Computed values

Calculations on the protolytic ligand substitution of Al(C2H5)3(g) with CH3C(O)OH(g) that produces Al(CH3C(O)O)(C2H5)2(g) and releases C2H6(g) with r2SCAN-D4//ωB97X-D3(BJ) (remark: the same calculation in ωB97M-V missed its lab check on activation energies) yield an activation enthalpy at 298 K (from separated reactants, singlet path) of -108.8 kJ/mol. With DD-PBE0 on HSE06 geometries, we obtain for a pair made of a substitutional gallium impurity at the aluminum site and a substitutional nitrogen impurity at the oxygen site (GaAl–NO) in sapphire (aluminum oxide) (q = +2, S = 1/2, approximately C1 symmetry) a net spin on all the Al atoms of 0.02 electrons, a net spin on all the Ga atoms of 0.00 electrons, a net spin on all the N atoms of 0.75 electrons and a net spin on all the O atoms of 0.23 electrons. With DFT (PBEsol), we obtain for Zn diffusion along the Σ5 (210)[001] symmetric tilt grain boundary in bcc Mo (remark: the same calculation in r2SCAN missed its lab check; may depend on the cell's width) a migration barrier of the pair of substitutional Zn and a vacancy on Mo sites (along [1-20]) of 2.84 eV, a migration barrier of the Zn interstitial or interstitialcy (along [001]) of 1.16 eV and a migration barrier of the Zn interstitial or interstitialcy (along [1-20]) of 2.16 eV. Calculations on Zr-site-substituted SrZrO3 in the perovskite structure (2 Hf per 8 f.u.) (one stress-free SQS supercell, P21/m symmetry, a_pc ≤ b_pc ≤ c_pc) with DFT (PBEsol) (remark: the same calculation in r2SCAN+rVV10 missed its lab check; its force constants are noisier than usual) yield a soft-mode frequency along a of 104 cm-1, a soft-mode frequency along b of 141 cm-1, a soft-mode frequency along c of 141 cm-1, a soft-mode share of the ionic permittivity along a of 0.11, a soft-mode share of the ionic permittivity along b of 0.12 and a soft-mode share of the ionic permittivity along c of 0.12. With RPBE//r2SCAN+rVV10, we obtain for the etch step (*Ge)3GeBr + HBr(g) → (*Ge)2GeBr2 + *GeH (HBr breaking the Ge-Ge back bond) on Ge(111) surface with each topmost Ge atom bonded to one H atom (periodic slab with a lateral area of 1.25 nm²) (remark: r2SCAN+rVV10 missed its lab check on barriers) an activation barrier (from the adsorbed state) of 2.21 eV, a transition-state energy (relative to the separated reactants) of 2.22 eV and a reverse barrier of 1.15 eV. With r2SCAN+rVV10//rev-vdW-DF2, we obtain for Rh(Me-amd)(CO)2 adsorbed on Rh(111) precovered with 7.6 CO per nm² (1.57 nm² cell, Me-amd: N,N'-dimethylacetamidinate) (remark: the same calculation in rev-vdW-DF2 missed its lab check on clean surfaces; the slab's lower magnetic state isn't used) an adsorption energy (negative if bound) of -3.52 eV. With r2SCAN ΔSCF on r2SCAN+rVV10 geometries, we obtain for a C atom (bonded to 3 F and C) of intact adsorbed CF3COOH on bare W(110) (coverage 0.88 per nm²) (remark: its lab check passed, but had no case like this) a core-level C 1s binding energy (from the Fermi level, calibrated to one measured line) of 291.71 eV. With r2SCAN meta-GGA, we obtain for Ge migration by the vacancy mechanism in cubic Sc2O3 (space group Ia-3) (path: the lowest for long-range travel, on Sc's site, paired with a vacancy of Sc, charge -2) (remark: a rival form or path lies close; not checked against measurements) a migration volume (positive if pressure raises the barrier) of -2.4 Å³, a slope of the migration barrier with tensile biaxial strain in the (001) plane (minimum over orientations) of -115 meV/%, a slope of the migration barrier with tensile biaxial strain in the (001) plane (maximum over orientations) of 148 meV/%, a slope of the migration barrier with tensile strain under uniaxial stress along [110] (minimum over orientations) of -107 meV/% and a slope of the migration barrier with tensile strain under uniaxial stress along [110] (maximum over orientations) of 98 meV/%. With DD-r2SCAN, we obtain for a substitutional platinum impurity at the silicon site (PtSi) in beta-silicon carbide (total magnetic moment 2 μB for q = 0 and 3 μB for q = -1) (remark: the spin is unsure) a mass-weighted displacement ΔQ between the charge states (0/-1) of 0.74 amu^½ Å and a largest displacement of an atom between the charge states (0/-1) of 0.06 Å. With rev-vdW-DF2 on r2SCAN+rVV10 geometries, we obtain for single Ca atom on freestanding 1T-SnS2 monolayer with two S vacancies at nearest sites on opposite faces (remark: the same calculation in r2SCAN+rVV10 missed its lab check) a binding energy (at its deepest site, against the free atom, positive if bound) of 4.53 eV and an energy relative to an adatom on the pristine sheet (at its deepest site) of -0.63 eV. Calculations on Al diffusion along the Σ11 (113)[1-10] symmetric tilt grain boundary in fcc Ir with DFT (PBEsol) (remark: the same calculation in r2SCAN missed its lab check) yield an activation energy including any defect formation (along [1-10]) of 2.89 eV, an activation energy including any defect formation (along [33-2]) of 4.11 eV, an activation energy in the easiest direction minus the bulk's of -1.56 eV and an activation energy in the easiest direction minus the bulk's, plus the segregation energy of -1.79 eV. Calculations on the decomposition of SiHCl3* to SiCl3* + H* over silicon-terminated NbSi2(10-12) with preadsorbed iodine (5.2 atoms/nm²) (simulation cell of 1.53 nm² in the surface plane) with rev-vdW-DF2 (remark: this method missed its lab check on clean surfaces' barriers; the surface itself rearranges) yield an activation barrier from the adsorbed reactant of 0.89 eV.